the aqueous cleavage of the In-O bond of In(OH)F(H2O)-OIn(OH)2(H2O) (a cluster model of In2O3) by H3PO4 (3 further explicit waters, etchant at 1 mol/L, an alternative to the lowest path found, a path on which the metal first binds the new group) was studied in ωB97M-V/C-PCM//B3LYP-D4 (remark: this method missed its lab check; the metal has fewer neighbors than in many solids, so may react far more easily than its film; the metal may hold too few waters; ωB97M-V's barriers on metals are below measured ones; forms with a further bridge, which can be much lower, were left out), where its free energy of activation ΔG_act (25 °C, max. rise from reactants or any prior minimum) equals 73.3 kJ/mol.
Within LC-ωPBE-D3(BJ)/SMD//B3LYP-D4, the hydrolysis of Si(OSiH3)2(OH)-NHSiH3 (a SiON cluster model) at the Si-N bond by liquid water (neat H₂O, 3 added explicit H₂O, associative route other than the lowest-lying one located) (remark: this method missed its lab check; ωB97M-V's Si-N barriers are far below those from measured etch rates) is found to have a free energy of activation ΔG_act (25 °C, max. rise from reactants or any prior minimum) of 81.2 kJ/mol.
Within ωB97M-V/SMD//B3LYP-D4, the aqueous cleavage of the Al-N bond of [Al(OH)3-NH2]⁻ (a cluster model of AlN in an alkali) by HF with H3O⁺ (3 extra explicit H2O, [preassociated etchant] = 1 M, via initial coordination of the entering group to the metal) (remark: this method missed its lab check; the metal has fewer neighbors than in many solids, so may react far more easily than its film; the metal may hold too few waters; ωB97M-V's barriers on metals are below measured ones) is found to have a free energy of activation ΔG_act (25 °C, max. rise from reactants or any prior minimum) of 28.0 kJ/mol and a log₁₀(k_TST/s⁻¹) per bond (25 °C, [preassociated etchant] = 1 M) of 7.9.
the aqueous cleavage of the Si-Si bond of Si(AsH2)(SiH3)(OH)-SiH3 (a cluster model of silicon with arsenic) by HF (with 3 extra explicit water molecules and 1 M etchant, via an associative route) was studied in LC-ωPBE-D3(BJ)/SMD//B3LYP-D4 (remark: this method missed its lab check), where its free energy of activation ΔG_act (25 °C, max. rise from reactants or any prior minimum) equals 111.7 kJ/mol and its base-10 logarithm of the per-bond Eyring rate in s⁻¹ at 25 °C and an etchant concentration of 1 mol L⁻¹ equals -6.8.
the reaction of the SiGe oxide model cluster Ge(OH)2F-OSiH3 with HF and H3O⁺ in water that breaks the Ge–O bond (3 extra explicit H2O, [preassociated etchant] = 1 M, associative mechanism) was studied in PBE0-D3(BJ)/SMD//B3LYP-D4 (remark: this method missed its lab check), where its free energy of activation ΔG_act (25 °C, max. rise from reactants or any prior minimum) equals 45.0 kJ/mol and its log₁₀(k_TST/s⁻¹) per bond (25 °C, [preassociated etchant] = 1 M) equals 4.9.
Within ωB97M-V/C-PCM//B3LYP-D4, aqueous-phase Si–C scission by OH⁻ in the Si(OH)3-CH2SiH3 cluster model of SiC or SiCO (with 3 extra explicit water molecules and 1 M etchant, via an associative route) (remark: this method missed its lab check) is found to have a free energy of activation ΔG_act (25 °C, max. rise from reactants or any prior minimum) of 88.7 kJ/mol and a base-10 logarithm of the per-bond Eyring rate in s⁻¹ at 25 °C and an etchant concentration of 1 mol L⁻¹ of -2.8.
Within r2SCAN-D4/SMD//B3LYP-D4, peracetic acid oxidation of the Ge-H bond of the germanium model cluster GeH(GeH3)(OH)-H in water (extra explicit H2O: 3, etchant: 1 mol/L, mechanism: one-step oxidation) (remark: this method missed its lab check; B3LYP-D4 and ωB97M-V disagree, so the saddle may be misplaced; ωB97M-V's barriers for Ge and SiGe are far above those from measured etch rates) is found to have a free energy of activation ΔG_act (25 °C, max. rise from reactants or any prior minimum) of 59.1 kJ/mol and a base-10 logarithm of the per-bond Eyring rate in s⁻¹ at 25 °C and an etchant concentration of 1 mol L⁻¹ of 2.4.
Within PBE0-D3(BJ)/SMD//B3LYP-D4, OH⁻-mediated Si–N bond breaking in the Si(OH)3-N(SiH3)2 cluster model of silicon nitride in water (associative alternative to the lowest reaction path identified, at 1 M etchant with 3 more explicit waters) (remark: this method missed its lab check; ωB97M-V's Si-N barriers are far below those from measured etch rates) is found to have a free energy of activation ΔG_act (25 °C, max. rise from reactants or any prior minimum) of 91.6 kJ/mol.
Within LC-ωPBE-D3(BJ)/SMD//B3LYP-D4, Si-O bond breaking by H2F3⁻(aq) in SiO2 modeled as a Si(OSiH3)2F-OSiH3 cluster (with 3 extra explicit water molecules and 1 M etchant, via an associative route) (remark: this method missed its lab check) is found to have a free energy of activation ΔG_act (25 °C, max. rise from reactants or any prior minimum) of 54.9 kJ/mol and a base-10 logarithm of the per-bond Eyring rate in s⁻¹ at 25 °C and an etchant concentration of 1 mol L⁻¹ of 3.2.
the aqueous cleavage of the Si-O bond of Si(CH2NH2)(OH)2-OSiH3 (a cluster model of a low-k film or a silane's monolayer) by water (helped by H3PO4) (associative alternative to the lowest reaction path identified, at 1 M etchant with 3 more explicit waters) was studied in r2SCAN-D4/SMD//B3LYP-D4 (remark: this method missed its lab check), where its free energy of activation ΔG_act (25 °C, max. rise from reactants or any prior minimum) equals 58.1 kJ/mol.
the aqueous cleavage of the Si-O bond of Si(OH)2-O in the ring Si(OH)2O(Si(OH)2O)3 (a cluster model of SiO2) by HF with H3O⁺ (3 extra explicit H2O, [preassociated etchant] = 1 M, associative mechanism) was studied in PBE0-D3(BJ)/SMD//B3LYP-D4 (remark: this method missed its lab check), where its free energy of activation ΔG_act (25 °C, max. rise from reactants or any prior minimum) equals 45.7 kJ/mol and its log₁₀(k_TST/s⁻¹) per bond (25 °C, [preassociated etchant] = 1 M) equals 4.8.
the aqueous cleavage of the Ge-H bond of Ge(GeH3)2(OH)-H (a cluster model of germanium) by water (3 further explicit waters, in pure water, an alternative to the lowest path found, associative path) was studied in LC-ωPBE-D3(BJ)/SMD//B3LYP-D4 (remark: this method missed its lab check; ωB97M-V's barriers for Ge and SiGe are far above those from measured etch rates), where its free energy of activation ΔG_act (25 °C, max. rise from reactants or any prior minimum) equals 169.1 kJ/mol.
Within ωB97M-V/C-PCM//B3LYP-D4, the aqueous Si(OSiH3)2(NH2)-NHSiH3 + H3PO4 reaction (Si–N cleavage, silicon oxynitride cluster model) (with 3 extra explicit water molecules and 1 M etchant, via an associative route) (remark: this method missed its lab check; probably overstates the barrier, as another protonated group would leave first; ωB97M-V's Si-N barriers are far below those from measured etch rates) is found to have a free energy of activation ΔG_act (25 °C, max. rise from reactants or any prior minimum) of 35.8 kJ/mol and a base-10 logarithm of the per-bond Eyring rate in s⁻¹ at 25 °C and an etchant concentration of 1 mol L⁻¹ of 6.5.
Within ωB97M-V/C-PCM//B3LYP-D4, the aqueous cleavage of the Si-N bond of Si(NHSiH3)F2-NHSiH3 (a cluster model of silicon nitride) by HF2⁻ (3 further explicit waters, etchant at 1 mol/L, associative path) (remark: this method missed its lab check; ωB97M-V's Si-N barriers are far below those from measured etch rates) is found to have a free energy of activation ΔG_act (25 °C, max. rise from reactants or any prior minimum) of 35.7 kJ/mol and a base-10 logarithm of the per-bond Eyring rate in s⁻¹ at 25 °C and an etchant concentration of 1 mol L⁻¹ of 6.5.
Within DLPNO-CCSD(T)/CBS//B3LYP-D4 plus ωB97M-V/SMD solvation, Si-F scission by OH⁻ (aq., Si(SiH3)3-F cluster for post-halogen-etch Si) (1 further explicit water, etchant at 1 mol/L, associative path) (remark: this method missed its lab check; rough, as its top isn't a saddle; with so few waters the separated reactants lie too high, so the etchant seems too reactive) is found to have a free energy of activation ΔG_act (25 °C, max. rise from reactants or any prior minimum) of 33.0 kJ/mol and a base-10 logarithm of the per-bond Eyring rate in s⁻¹ at 25 °C and an etchant concentration of 1 mol L⁻¹ of 7.0.
Within r2SCAN-D4/SMD//B3LYP-D4, HF-induced Si–Si bond scission in the silicon model cluster Si(SiH3)2(OH)–SiH3 in the aqueous phase (with 3 extra explicit water molecules and 1 M etchant, via an associative route) (remark: this method missed its lab check) is found to have a free energy of activation ΔG_act (25 °C, max. rise from reactants or any prior minimum) of 93.0 kJ/mol and a base-10 logarithm of the per-bond Eyring rate in s⁻¹ at 25 °C and an etchant concentration of 1 mol L⁻¹ of -3.5.